Calculated properties

compound & space group & case & method & result \\
\hline
ordered Ta1.5Nb0.5GeSe & C2 & - & DFT (PBE) & average bond length from Nb to its 6 closest atoms 2.632 Å; average bond length from Ta to its 6 closest atoms 2.642 Å \\
Co4AlSiO8 & I-4m2 & substitutional tin on the cobalt site (Sn_Co), 1 in 8 & DFT (PBE) & a-axis lattice constant 5.875 Å; length of lattice vector c 8.272 Å; ⟨dNN⟩ (dopant site, 6-fold coordination) 2.086 Å; relative change in volume per atom 2.961 % \\